Simulation summary

compound	method	electron barrier from the lower sheet into the upper [eV]
monolayer Mo0.25W0.75Se2 stacked on monolayer ZrSe2	r2SCAN+rVV10 with HSE06 band edges	1.26